Calculated properties

Crystal & Symmetry & System & Functional & Result \\
\hline
tin(II) oxide & Pmn2$_1$ & 2D sheet, 4 layers & LDA & cleaving energy 0.39 J/m^2 \\
Cd$_3$SSe$_2$ (100) surface & Imm2 & 8.6 Å film & HSE06@PBE & IP 6.39 eV \\
TaNbVN$_3$ & P3m1 & neutral nitrogen monovacancy (next to 3 Nb and 3 Ta), 24-atom cell, from the pure elements & GGA-PBEsol & defect formation enthalpy ΔH$_f$ 4.75 eV \\
CsRbFCl (110) surface & P4mm & 6.3 Å film & GGA-PBE & ⟨d$_{NN}$⟩ 2.825 angstrom; slab thickness between the outermost nuclei 3.427 angstrom; shortest interatomic distance 2.647 angstrom \\